{"formula": "wurtzite ZnO doped with 8.33% Ca on the cation sites", "case": "(0001) layer biaxially strained by +1%, one Zn44Ca4O48 quasirandom cell, no configurational averaging", "xc": "LDA", "remark": "not checked against measurements", "lattice parameter a [angstrom]": 3.263, "c [angstrom]": 5.101}
{"formula": "amorphous In2O3", "case": "O atom (bonded to 4 In at 2.09 to 2.23 Å), defect-free, quenched sample 4", "xc": "r²SCAN with semicore states", "remark": "such values missed their lab check; a learned potential made the glass; the sign means little, as η is near 1", "¹⁷O C_Q [MHz]": 0.87}
{"formula": "diamond cubic Si", "sg": "Fd-3m", "case": "Cu on Si's site, charge +1, spin 1, about C3v symmetry, nucleus: Si with 4 Si at 2.35 to 2.38 Å, 5.87 Å from the atom with the most spin, mean of 3 alike", "xc": "DD-PBE0 on HSE06 geometries", "remark": "the ground state is unsure", "atomic spin population (Voronoi partitioning) [electrons]": 0.022}
{"formula": "reaction TiCl* → Ti* + Cl* on Si-terminated TiSi(210) (axes b < c < a)", "xc": "RPBE//rev-vdW-DF2", "remark": "the saddle has no imaginary mode on a rigid slab; the top lies below the separated reactants or products", "E_TS − E_IS, with the adsorbed reactant as initial state [eV]": 0.94}